DFT results

Crystal	Case	Method	Remark	Result
amorphous silicon oxycarbide with 9% C and no H (modelled as Si42C10O64)	reaction Si-C + NH3 → Si-NH2 + H-C of one molecule with one Si-C bond, at one 1.89 Å bond picked as typical, with the attacked Si bonded to 3 O and 1 C, and the leaving C to 4 Si at angles of 107°, 114° and 117° to the bond	transition-state theory on r²SCAN+rVV10	not checked against measurements; the glass is a bond-switching model; other bonds change too; may be several orders of magnitude too high; includes the molecule's move from another atom, where it may react more easily; no tunnelling or back reaction	log10 of the reaction rate constant k in s⁻¹ at 25 °C, starting from the molecular precursor state beside the bond -33.5
gas-phase reaction Al(CH3CH2CH2CH2)(CH3)2 → AlH(CH3)2 + CH3CH2CHCH2	-	transition-state theory on CCSD(T)//PBE0-D3(BJ) with Lindemann falloff	the same calculation in ωB97M-V missed its lab check on main-group rates	base-10 logarithm of the reaction rate constant in s⁻¹ at 300 °C in N2 at 100 Pa 1.7
subsurface H migration toward the Si-terminated (112) surface of tetragonal-phase MoSi2	1.2 H atoms/nm², from its most stable site 2.15 to 4.3 Å deep to that up to 2.15 Å deep, no tunneling	rev-vdW-DF2 + harmonic transition-state theory	not checked against measurements	decimal logarithm of the rate constant k in reciprocal seconds at 200 °C 12.6; decimal logarithm of the rate constant k in reciprocal seconds at 300 °C 12.7; decimal logarithm of the rate constant k in reciprocal seconds at 400 °C 12.8
outward diffusion of H at the Cu(100) surface	1.7 H atoms/nm², from its most stable site up to 2.15 Å deep to that on the surface, no tunneling	r²SCAN+rVV10 + harmonic transition-state theory on rescaled rev-vdW-DF2 geometries and vibrations	-	decimal logarithm of the rate constant k in reciprocal seconds at 200 °C 9.1; decimal logarithm of the rate constant k in reciprocal seconds at 300 °C 9.8; decimal logarithm of the rate constant k in reciprocal seconds at 400 °C 10.2